Ti_{Al}–Si_{Al} in AlN (charge 0, spin 1, about C1 symmetry, nucleus: Ti with 4 N at 2.06 to 2.18 Å, part of the defect and with the most spin) was studied in HSE (remark: transition-metal guests' couplings missed their lab check; much of the isotropic part may be the PAW potential's error; the orbital term is left out, and may be large), where its ⁴⁷Ti hyperfine matrix eigenvalue with the smallest absolute value equals 25.0 MHz, its ⁴⁷Ti principal hyperfine coupling constant (intermediate in magnitude) equals 34.1 MHz, its largest-magnitude principal value of the ⁴⁷Ti hyperfine tensor equals 36.6 MHz and its core contribution to A_iso(⁴⁷Ti) equals 46.0 MHz. Within HSE, V_{O}–Mg_{Ti} in rutile TiO₂ (space group P4₂/mnm) (charge -1, spin 1/2, about C1 symmetry, nucleus: Ti with 6 O at 1.88 to 2.02 Å, 2.93 Å from the atom with the most spin) (remark: hardly checked against measurements for such a metal; much of the isotropic part may be the PAW potential's error; the orbital term is left out, and may be large) is found to have a ⁴⁷Ti hyperfine matrix eigenvalue with the smallest absolute value of 0.00 MHz, a ⁴⁷Ti principal hyperfine coupling constant (intermediate in magnitude) of 0.85 MHz, a largest-magnitude principal value of the ⁴⁷Ti hyperfine tensor of -1.71 MHz and a core contribution to A_iso(⁴⁷Ti) of 3.06 MHz. Within HSE, the point defect Au_{Ti} in tetragonal TiSrO₃ (charge 0, spin 1/2, about C1 symmetry, nucleus: Ti with 6 O at 1.83 to 2.02 Å, 3.95 Å from the atom with the most spin) (remark: hardly checked against measurements for such a metal; this charge is never the stable one; some of the distortion may be the host's own) is found to have a ⁴⁷Ti hyperfine matrix eigenvalue with the smallest absolute value of -10.2 MHz, a ⁴⁷Ti principal hyperfine coupling constant (intermediate in magnitude) of -10.4 MHz, a largest-magnitude principal value of the ⁴⁷Ti hyperfine tensor of -17.0 MHz and a core contribution to A_iso(⁴⁷Ti) of 1.73 MHz. Oᵢ–Ti_{Zr} in baddeleyite (ZrO₂) (charge +1, spin 1/2, about C1 symmetry, nucleus: Ti with 7 O at 1.87 to 2.35 Å, part of the defect, 2.98 Å from the atom with the most spin) was studied in HSE (remark: transition-metal guests' couplings missed their lab check), where its ⁴⁷Ti hyperfine matrix eigenvalue with the smallest absolute value equals 0.58 MHz, its ⁴⁷Ti principal hyperfine coupling constant (intermediate in magnitude) equals 0.68 MHz, its largest-magnitude principal value of the ⁴⁷Ti hyperfine tensor equals 0.93 MHz and its core contribution to A_iso(⁴⁷Ti) equals -0.37 MHz. Within HSE, Si on Hf's site next to Ti on Hf's site in HfSiO4 (space group I41/amd) (charge +1, spin 1/2, about C1 symmetry, nucleus: Ti with 7 O at 1.88 to 2.17 Å, part of the defect, 5.41 Å from the atom with the most spin) (remark: transition-metal guests' couplings missed their lab check) is found to have a ⁴⁷Ti hyperfine matrix eigenvalue with the smallest absolute value of -0.01 MHz, a ⁴⁷Ti principal hyperfine coupling constant (intermediate in magnitude) of 0.07 MHz, a largest-magnitude principal value of the ⁴⁷Ti hyperfine tensor of 0.08 MHz and a core contribution to A_iso(⁴⁷Ti) of -0.03 MHz. Within HSE, Ti_{Ga}–Ca_{Ga} in β-Ga₂O₃ (space group C2/m) (charge +1, spin 1/2, on the Ga site with 6 O at a mean 2.00 Å and the Ga site with 6 O at a mean 2.00 Å, about C1 symmetry, nucleus: Ti with 6 O at 1.81 to 2.11 Å, part of the defect, 5.12 Å from the atom with the most spin) (remark: transition-metal guests' couplings missed their lab check) is found to have a ⁴⁷Ti hyperfine matrix eigenvalue with the smallest absolute value of 0.03 MHz, a ⁴⁷Ti principal hyperfine coupling constant (intermediate in magnitude) of 0.03 MHz, a largest-magnitude principal value of the ⁴⁷Ti hyperfine tensor of -0.05 MHz and a core contribution to A_iso(⁴⁷Ti) of -0.01 MHz. Within HSE, Ti_{Si}–Si_{C} in 4H-SiC (4H polytype, charge +1, spin 1/2, on the quasi-cubic site of C and the quasi-cubic site of Si, about C3v symmetry, nucleus: Ti with 4 C at 1.97 to 2.16 Å and 4 Si at 2.49 to 2.57 Å, part of the defect, 2.49 Å from the atom with the most spin) (remark: transition-metal guests' couplings missed their lab check; much of the isotropic part may be the PAW potential's error; the orbital term is left out, and may be large) is found to have a ⁴⁷Ti hyperfine matrix eigenvalue with the smallest absolute value of -7.78 MHz, a ⁴⁷Ti principal hyperfine coupling constant (intermediate in magnitude) of 11.5 MHz, a largest-magnitude principal value of the ⁴⁷Ti hyperfine tensor of 11.5 MHz and a core contribution to A_iso(⁴⁷Ti) of 9.42 MHz.